Calculated properties

When interstitial Ge near the interface of HfO2/SiO2 on Si0.75Ge0.25(001) strained to Si (2.3 Å into the amorphous SiO2 from interface 4, the lower (001) face of Si0.75Ge0.25 against SiO2, bonded to 3 O at charge +2, bonded to 1 H + 1 O + 1 Si at charge 0) is calculated with HSE06 (remark: one site in one model; one charge is only metastable; the defect moves or rebonds away from this site; this method missed its lab check), the (+2/0) charge transition level above the VBM of Si0.75Ge0.25 is -0.43 eV, the trap level (+2/0) below EC of Si0.75Ge0.25 is 1.35 eV, the (+2/0) charge transition level above the VBM of amorphous HfO2 is 3.07 eV, the (+2/0) charge transition level below the CBM of amorphous HfO2 is 2.48 eV, the (+2/0) charge transition level above the VBM of amorphous SiO2 is 3.68 eV and the (+2/0) charge transition level below the CBM of amorphous SiO2 is 3.80 eV.